At the r2SCAN level, YGeSbTe4 (I-4m2) shows a formation energy per atom of -0.54 eV per atom.
According to MACE-MPA-0+D3(BJ) (machine-learned potential), SbTaO$_4$ (Cmmm) has a formation energy per atom of -2.25 eV per atom.